Relaxed structures from a DFT study of HI adsorbed on Ru(0001) precovered with 1.3 dmbd per nm²

They can include metastable forms and reference structures, such as a clean host or a free molecule. Learned potentials proposed many of the starting structures, and made any amorphous part.

A slab (C12H21IRu100), relaxed in rev-vdW-DF2 with the first 50 atoms held:
134
Lattice="13.5531 0 0 -6.7765 11.7373 0 0 0 25" pbc="T T F"
Ru 0 1.565 6
Ru 2.711 1.565 6
Ru 5.421 1.565 6
Ru 8.132 1.565 6
Ru 10.842 1.565 6
Ru -1.355 3.912 6
Ru 1.355 3.912 6
Ru 4.066 3.912 6
Ru 6.777 3.912 6
Ru 9.487 3.912 6
Ru -2.711 6.26 6
Ru 0 6.26 6
Ru 2.711 6.26 6
Ru 5.421 6.26 6
Ru 8.132 6.26 6
Ru -4.066 8.607 6
Ru -1.355 8.607 6
Ru 1.355 8.607 6
Ru 4.066 8.607 6
Ru 6.776 8.607 6
Ru -5.421 10.955 6
Ru -2.711 10.955 6
Ru 0 10.955 6
Ru 2.711 10.955 6
Ru 5.421 10.955 6
Ru 1.355 0.782 8.138
Ru 4.066 0.782 8.138
Ru 6.777 0.782 8.138
Ru 9.487 0.782 8.138
Ru 12.198 0.782 8.138
Ru 0 3.13 8.138
Ru 2.711 3.13 8.138
Ru 5.421 3.13 8.138
Ru 8.132 3.13 8.138
Ru 10.843 3.13 8.138
Ru -1.355 5.477 8.138
Ru 1.355 5.477 8.138
Ru 4.066 5.477 8.138
Ru 6.777 5.477 8.138
Ru 9.487 5.477 8.138
Ru -2.711 7.825 8.138
Ru 0 7.825 8.138
Ru 2.711 7.825 8.138
Ru 5.421 7.825 8.138
Ru 8.132 7.825 8.138
Ru -4.066 10.172 8.138
Ru -1.355 10.172 8.138
Ru 1.355 10.172 8.138
Ru 4.066 10.172 8.138
Ru 6.777 10.172 8.138
Ru -4.062 8.613 10.23
Ru -0.003 10.957 10.234
Ru -0.003 1.566 10.278
Ru 2.704 1.572 10.254
Ru 5.433 1.555 10.28
Ru 8.128 1.564 10.275
Ru 10.844 1.562 10.283
Ru -1.357 3.91 10.266
Ru 1.352 3.908 10.285
Ru 4.06 3.914 10.269
Ru 6.788 3.913 10.269
Ru 9.486 3.916 10.29
Ru -2.722 6.255 10.284
Ru -0.002 6.255 10.286
Ru 2.709 6.266 10.274
Ru 5.426 6.261 10.28
Ru 8.123 6.265 10.277
Ru -1.344 8.597 10.268
Ru 1.358 8.602 10.274
Ru 4.07 8.601 10.27
Ru 6.78 8.603 10.276
Ru -5.413 10.957 10.273
Ru -2.718 10.96 10.286
Ru 2.708 10.956 10.272
Ru 5.423 10.958 10.273
Ru 1.332 0.767 12.335
Ru 9.518 0.792 12.335
Ru 12.209 0.776 12.344
Ru -0.015 3.113 12.337
Ru 2.685 3.09 12.328
Ru 5.422 3.149 12.339
Ru 8.143 3.105 12.327
Ru 10.85 3.099 12.337
Ru -1.348 5.472 12.327
Ru 6.758 5.462 12.33
Ru -2.67 7.828 12.328
Ru -0.005 7.801 12.324
Ru 2.71 7.889 12.34
Ru 5.414 7.85 12.326
Ru -4.1 10.187 12.348
Ru -1.344 10.154 12.33
Ru 1.385 10.16 12.349
Ru 4.074 10.169 12.334
Ru 6.751 10.192 12.328
Ru 4.077 0.793 12.444
Ru 1.338 5.48 12.374
Ru 4.074 5.508 12.364
Ru 8.13 7.824 12.419
Ru 6.803 0.772 12.451
Ru 9.492 5.431 12.46
C 4.293 2.222 14.132
C -4.053 8.406 14.085
C -0.177 11.039 14.09
H 5.141 2.999 14.249
H -1.034 10.258 14.204
H -2.984 8.024 14.26
C 6.19 0.635 14.52
C 4.702 0.876 14.516
C 8.438 7.508 14.54
H -4.107 9.435 14.506
H 3.389 2.629 14.627
C 10.019 5.483 14.601
C 8.71 6.058 14.606
H 0.725 10.602 14.571
H 6.61 5.38 14.678
I 2.722 5.858 14.697
H -2.655 6.103 14.799
H 10.104 4.471 15.007
H 7.841 4.139 15.071
C 7.596 5.204 15.167
H 6.4 7.604 15.324
H 7.242 9.158 15.257
H 2.805 0.3 15.405
H 8.08 1.201 15.429
C 7.379 8.085 15.457
C 3.884 0.156 15.568
C 7 1.322 15.599
H 6.778 2.397 15.642
H -2.687 10.812 15.574
H 2.785 4.386 15.666
H 7.448 5.435 16.239
H 7.68 7.964 16.516
H 4.136 0.544 16.574
H 6.753 0.893 16.589

A slab (C12H21IRu100), relaxed in rev-vdW-DF2 with the first 50 atoms held:
134
Lattice="13.5531 0 0 -6.7765 11.7373 0 0 0 25" pbc="T T F"
Ru 0 1.565 6
Ru 2.711 1.565 6
Ru 5.421 1.565 6
Ru 8.132 1.565 6
Ru 10.842 1.565 6
Ru -1.355 3.912 6
Ru 1.355 3.912 6
Ru 4.066 3.912 6
Ru 6.777 3.912 6
Ru 9.487 3.912 6
Ru -2.711 6.26 6
Ru 0 6.26 6
Ru 2.711 6.26 6
Ru 5.421 6.26 6
Ru 8.132 6.26 6
Ru -4.066 8.607 6
Ru -1.355 8.607 6
Ru 1.355 8.607 6
Ru 4.066 8.607 6
Ru 6.776 8.607 6
Ru -5.421 10.955 6
Ru -2.711 10.955 6
Ru 0 10.955 6
Ru 2.711 10.955 6
Ru 5.421 10.955 6
Ru 1.355 0.782 8.138
Ru 4.066 0.782 8.138
Ru 6.777 0.782 8.138
Ru 9.487 0.782 8.138
Ru 12.198 0.782 8.138
Ru 0 3.13 8.138
Ru 2.711 3.13 8.138
Ru 5.421 3.13 8.138
Ru 8.132 3.13 8.138
Ru 10.843 3.13 8.138
Ru -1.355 5.477 8.138
Ru 1.355 5.477 8.138
Ru 4.066 5.477 8.138
Ru 6.777 5.477 8.138
Ru 9.487 5.477 8.138
Ru -2.711 7.825 8.138
Ru 0 7.825 8.138
Ru 2.711 7.825 8.138
Ru 5.421 7.825 8.138
Ru 8.132 7.825 8.138
Ru -4.066 10.172 8.138
Ru -1.355 10.172 8.138
Ru 1.355 10.172 8.138
Ru 4.066 10.172 8.138
Ru 6.777 10.172 8.138
Ru 4.061 3.916 10.231
Ru 0.003 1.561 10.277
Ru 2.713 1.569 10.274
Ru 5.425 1.571 10.283
Ru 8.129 1.569 10.271
Ru 10.848 1.571 10.268
Ru -1.35 3.92 10.271
Ru 1.366 3.91 10.289
Ru 6.779 3.905 10.274
Ru 9.482 3.921 10.277
Ru -2.713 6.259 10.268
Ru -0.003 6.256 10.268
Ru 2.702 6.269 10.281
Ru 5.431 6.253 10.285
Ru 8.131 6.258 10.284
Ru -4.067 8.611 10.277
Ru -1.352 8.614 10.262
Ru 1.363 8.615 10.262
Ru 4.07 8.611 10.272
Ru 6.772 8.609 10.263
Ru 0.011 10.948 10.286
Ru -5.417 10.957 10.277
Ru -2.707 10.951 10.28
Ru 2.706 10.951 10.271
Ru 5.425 10.958 10.274
Ru 1.375 0.769 12.335
Ru 4.069 0.752 12.331
Ru 6.761 0.779 12.324
Ru 9.502 0.819 12.334
Ru 12.226 0.752 12.337
Ru 8.151 3.107 12.329
Ru -1.348 5.542 12.34
Ru 1.334 5.506 12.322
Ru 4.044 5.497 12.335
Ru 9.51 5.511 12.322
Ru -2.703 7.832 12.337
Ru -0.018 7.809 12.32
Ru 2.71 7.798 12.323
Ru 5.434 7.83 12.321
Ru 8.154 7.851 12.332
Ru -4.069 10.178 12.344
Ru -1.375 10.175 12.335
Ru 6.824 10.156 12.333
Ru 0.029 3.133 12.364
Ru 2.719 3.103 12.358
Ru 5.436 3.128 12.422
Ru 10.848 3.169 12.36
Ru 1.333 10.175 12.449
Ru 4.07 10.183 12.411
Ru 6.817 5.509 12.471
C 4.265 4.023 14.094
C 3.939 11.643 14.11
H 9.849 0.626 14.297
H 4.053 5.142 14.259
H 11.634 0.375 14.533
H 3.405 3.468 14.532
C 5.583 3.568 14.541
C 6.699 4.543 14.598
C 6.516 5.962 14.604
C 2.352 9.738 14.631
C 3.724 10.264 14.552
C 1.185 10.561 14.61
H 8.359 3.088 14.669
I -1.358 3.543 14.694
H 2.834 7.583 14.686
H 5.528 6.385 14.813
H 1.273 11.631 14.822
H 7.338 6.559 15.009
H 0.272 10.114 15.014
H 8.803 4.774 15.063
H 1.154 8 15.125
C 8.005 4.024 15.16
C 2.195 8.341 15.191
H 5.778 10.062 15.192
H 4.78 1.702 15.277
H 4.849 8.559 15.326
H 6.548 1.788 15.359
C 4.787 9.65 15.437
C 5.626 2.376 15.475
H 12.098 2.076 15.679
H 7.884 3.777 16.232
H 2.5 8.335 16.255
H 5.568 2.711 16.529
H 4.574 9.871 16.502

A slab (C12H21IRu100), relaxed in rev-vdW-DF2 with the first 50 atoms held:
134
Lattice="13.5531 0 0 -6.7765 11.7373 0 0 0 25" pbc="T T F"
Ru 0 1.565 6
Ru 2.711 1.565 6
Ru 5.421 1.565 6
Ru 8.132 1.565 6
Ru 10.842 1.565 6
Ru -1.355 3.912 6
Ru 1.355 3.912 6
Ru 4.066 3.912 6
Ru 6.777 3.912 6
Ru 9.487 3.912 6
Ru -2.711 6.26 6
Ru 0 6.26 6
Ru 2.711 6.26 6
Ru 5.421 6.26 6
Ru 8.132 6.26 6
Ru -4.066 8.607 6
Ru -1.355 8.607 6
Ru 1.355 8.607 6
Ru 4.066 8.607 6
Ru 6.776 8.607 6
Ru -5.421 10.955 6
Ru -2.711 10.955 6
Ru 0 10.955 6
Ru 2.711 10.955 6
Ru 5.421 10.955 6
Ru 1.355 0.782 8.138
Ru 4.066 0.782 8.138
Ru 6.777 0.782 8.138
Ru 9.487 0.782 8.138
Ru 12.198 0.782 8.138
Ru 0 3.13 8.138
Ru 2.711 3.13 8.138
Ru 5.421 3.13 8.138
Ru 8.132 3.13 8.138
Ru 10.843 3.13 8.138
Ru -1.355 5.477 8.138
Ru 1.355 5.477 8.138
Ru 4.066 5.477 8.138
Ru 6.777 5.477 8.138
Ru 9.487 5.477 8.138
Ru -2.711 7.825 8.138
Ru 0 7.825 8.138
Ru 2.711 7.825 8.138
Ru 5.421 7.825 8.138
Ru 8.132 7.825 8.138
Ru -4.066 10.172 8.138
Ru -1.355 10.172 8.138
Ru 1.355 10.172 8.138
Ru 4.066 10.172 8.138
Ru 6.777 10.172 8.138
Ru 6.776 8.605 10.235
Ru -0.006 10.951 10.235
Ru 0.007 1.562 10.284
Ru 2.714 1.561 10.284
Ru 5.434 1.565 10.269
Ru 8.123 1.562 10.29
Ru 10.84 1.568 10.273
Ru -1.361 3.919 10.263
Ru 1.352 3.918 10.284
Ru 4.058 3.919 10.275
Ru 6.783 3.914 10.28
Ru 9.483 3.914 10.281
Ru 5.417 6.25 10.268
Ru -2.709 6.261 10.263
Ru -0.001 6.263 10.27
Ru 2.714 6.27 10.278
Ru 8.13 6.27 10.277
Ru -4.073 8.611 10.28
Ru -1.359 8.595 10.269
Ru 1.364 8.615 10.272
Ru 4.066 8.612 10.284
Ru 5.432 10.948 10.283
Ru -5.426 10.957 10.268
Ru -2.702 10.965 10.282
Ru 2.7 10.956 10.252
Ru 1.353 0.783 12.324
Ru 9.492 0.812 12.328
Ru 2.721 3.131 12.317
Ru 8.159 3.147 12.334
Ru 5.423 3.175 12.329
Ru 10.816 3.165 12.33
Ru 6.786 5.446 12.331
Ru -1.402 5.508 12.334
Ru 4.083 5.487 12.328
Ru 9.485 5.48 12.335
Ru -2.712 7.819 12.33
Ru 0.006 7.813 12.327
Ru 2.685 7.847 12.334
Ru 5.404 7.79 12.348
Ru -1.353 10.132 12.336
Ru 1.357 10.149 12.342
Ru -4.048 10.169 12.323
Ru 6.77 0.791 12.434
Ru 12.182 0.814 12.352
Ru 0.009 3.124 12.364
Ru 1.386 5.491 12.374
Ru 8.163 7.821 12.354
Ru 4.083 10.197 12.449
Ru 6.806 10.153 12.447
Ru 4.024 0.805 12.47
C 6.59 8.672 14.092
C -0.214 11.082 14.117
H 5.73 7.899 14.224
C 4.325 11.626 14.156
H 11.957 0.657 14.267
H -1.074 10.336 14.27
C 6.205 10.017 14.509
C 4.721 10.272 14.516
C 3.751 0.311 14.593
C 6.288 0.711 14.555
C 4.887 1.184 14.601
H 7.495 8.231 14.565
H 0.691 10.616 14.56
H 10.212 0.311 14.656
H 5.323 3.348 14.711
I 0.353 4.494 14.691
H -2.905 10.981 14.804
H 2.822 0.729 14.991
H 3.635 2.891 15.069
C 4.681 2.568 15.177
H 8.283 0.941 15.344
H 7.357 2.448 15.344
H 4.001 8.433 15.441
H 2.822 9.756 15.433
H 0.192 0.084 15.459
C 7.281 1.362 15.496
C 3.892 9.523 15.54
H -5.45 10.451 15.455
H 1.63 3.714 15.605
C 7.043 10.726 15.552
H 4.932 2.567 16.255
H 6.987 1.181 16.548
H 4.206 9.806 16.564
H 6.706 10.45 16.57
